Simulation summary

Within PBE, a (110)-oriented film of zinc telluride (about 9 Å thick, with Se for the outermost Te) is found to have an EA of 4.1 eV.

Within PBEsol, the Cd3ZnS2Se2 (11-20) surface in R3m (10.3 Å film) is found to have an EA of 4.3 eV.

Within r²SCAN, the ordered Mg0.6Zn0.4O (010) surface in Immm (8.6 Å film) is found to have an EA of 2.2 eV.

Within PBEsol+D3(BJ), the InAl2Sb3 (100) surface in Imm2 (6.7 Å film) is found to have an EA of 4.6 eV.

the PbSnSeTe (11-20) surface in R3m (8.8 Å film) was studied in HSE06@PBE, where its EA equals 3.6 eV.

Within PBE+D3(BJ), a 2D sheet of 3R-molybdenum diselenide (3 layers) (remark: doubtful) is found to have an EA of 3.9 eV.

Within PBE, the ordered NbAs0.5P0.5 (010) surface in Imm2 (3.4 Å film) is found to have an EA of 4.8 eV.

Within HSE06, the (110) surface of HfTiO4 in I41md (4.7 Å film) is found to have an EA of 3.4 eV.

the α-cristobalite-like carbon dioxide (101) surface (9.9 Å film) was studied in r²SCAN, where its EA equals 4.3 eV.

the CdHgZn3S5 (11-20) surface in R3m (5.9 Å film) was studied in PBEsol, where its EA equals 4.0 eV.

the Al3As2Sb (100) surface in Imm2 (6.2 Å film) was studied in HSE06, where its EA equals 4.9 eV.

the yttrium orthovanadate (110) surface in I41/amd (7.5 Å film) was studied in HSE06, where its EA equals 4.3 eV.

Within PBE+D3, the (001) surface of Ruddlesden-Popper Ba2PbO4 in I4/mmm (13.3 Å film) is found to have an EA of 2.4 eV.

The (100) surface of cotunnite (PbCl2) in Pnma (11.3 Å film) was studied in WC, where its EA equals 2.7 eV.

Within HSE06@PBE, the 2H-Si0.5Ge0.5 (11-20) surface (3.9 Å film, hydrogen-capped) is found to have an EA of 2.3 eV.

In experiments on HfO2 (phase not stated), the electron affinity is 2.5 eV. Within PBE, the t-hafnium oxide (100) surface (7.1 Å film) is found to have an EA of 2.0 eV.

As measured, Ga2O3 (C2/m) has an electron affinity of 4 eV. Within HSE06@PBE, the α-gallium oxide (0001) surface in R-3c (6.8 Å film) is found to have an EA of 3.9 eV.

Within PBEsol+D3, a 2D sheet of ordered AlSe0.5S0.5 in R3m (1 layer) (remark: doubtful) is found to have an EA of 4.2 eV.

Within HSE06, Te substituting for S (site 2 of 3) in a sheet of Ge2S3Se (1 in 18) (remark: doubtful) is found to have an EA of 5.6 eV.

Within LDA, the diamond-cubic germanium (001) surface in Fd-3m (5.7 Å film, hydrogen-capped) is found to have an EA of 2.8 eV.

In the lab, WO3 (P21/c) shows an electron affinity of 6.4 eV. Within PBE, the (100) surface of tetragonal WO3 in P4/ncc (10.5 Å film) is found to have an EA of 7.2 eV.

Measurements on AgCl (Fm-3m) find an electron affinity of 3 eV. Within HSE06@PBE, the rock-salt silver chloride (001) surface (16.8 Å film) is found to have an EA of 4.2 eV.

the ordered GaAs0.5Sb0.5 (11-20) surface in P3m1 (6.3 Å film) was studied in PBE, where its EA equals 4.5 eV.

As measured, CsI (Pm-3m) has an electron affinity of 0.1 eV. the cesium iodide (110) surface in Fm-3m (16.7 Å film) was studied in PBE, where its EA equals 1.7 eV.